formula & space group & system & theory & remark & total magnetic moment per atom [μ_B/atom] \\
\hline
CdFePBr & - & 2D form & rSCAN & not the ground state & 0.80 \\
rhombohedral Sr₃MgCoO₆ & R-3c & spins alternating (0001) planes & r2SCAN & - & 0.00 \\
cubic CaTaFe₄ & F-43m & - & PBEsol & - & 0.97 \\
tetragonal NiMn₂Zn & P4/mmm & - & AM05 & - & 1.78 \\
rhombohedral Pb₃Cr₂O₆ & R-3c & - & r2SCAN & - & 0.00 \\
tetragonal CrAlHfN₃ & I4mm & - & WC & - & 0.40 \\
orthorhombic FePt₂Ni₉ & Cmmm & +1.5% biaxial strain in the (001) plane & PBE & - & 0.80 \\
monoclinic RbScV₂O₇ & P2/c & - & PBE+U & - & 0.00 \\
orthorhombic Sr₄Mn₂O₇ & Cmce & - & PBE+U & - & 0.00 \\
hexagonal V₅Si₃ & - & - & PBEsol & doubtful & 0.04 \\
Fe4CoNi & Pm & +6.75% shear strain between [100] and [010] & vdW-DF-C09 & - & 2.04 \\
trigonal VSnSe₄ & P-3m1 & -3.6% biaxial strain in the (0001) plane, other dimensions held & LDA & - & 0.13 \\
cubic perovskite SrCrO3 & Pm-3m & - & WC & - & 0.00 \\
cubic VCo₂Si & Fm-3m & - & LDA & - & 0.53 \\
rhombohedral FeIr & R-3m & - & r2SCAN & - & 0.00 \\
tetragonal CuSn₂ZnO₄ & P4/nmm & - & PBE+D3(BJ) & doubtful & 0.04 \\